- α-cristobalite SiO2(101) with 4.9 single silanols per nm², etch step (*O)SiF3 + CH2F2(g) → *OCH2F + SiF4(g) (CH2F2 breaking the last Si-O back bond; once the site has reacted with 2 HF), 1.63 nm² cell: r²SCAN+rVV10 highest occupied level of the slab (after the step, with any gaseous product gone, relative to vacuum) -7.96 eV, lowest unoccupied level of the slab (after the step, with any gaseous product gone, relative to vacuum) -1.43 eV, change in the cell's outward dipole (after the step, with any gaseous product gone, from the surface before the step) 0.15 e Å
- aminated monoclinic HfO2(001), with 3.8 bridging NH2 and 3.8 bridging OH per nm², after replacing 3.8 NH2 per nm² by Br, 1.05 nm² cell: r²SCAN+rVV10 (remark: the starting surface has a lower form) highest occupied level of the slab (relative to vacuum) -7.38 eV, lowest unoccupied level of the slab (relative to vacuum) -3.45 eV
- Cl-Si(100) surface (2×1, 1 Cl on each dimer atom), etch step (*Si)2(*SiCl)SiCl + HCl(g) → (*Si)(*SiCl)SiCl2 + *SiH (HCl breaking the Si-Si back bond; biaxially strained by +2%), 1.23 nm² surface cell: r²SCAN+rVV10 (remark: its k-points omit Γ, so the gap may be too wide) highest occupied level of the slab (before the step, relative to vacuum) -6.37 eV, lowest unoccupied level of the slab (before the step, relative to vacuum) -4.92 eV
- amorphous Si3N4 with 4.3 NH2 and 4.3 NH per nm², full inhibitor layer of pivalic acid (bound by tBuCOOH + NH2* → C5H9O2* + NH3), 1.16 nm² cell, 3.4 molecules per nm²: r²SCAN+rVV10 (remark: one patch of a glass that a learned potential made; the slab has a lower form) highest occupied level of the slab (relative to vacuum) -5.04 eV, lowest unoccupied level of the slab (relative to vacuum) -1.04 eV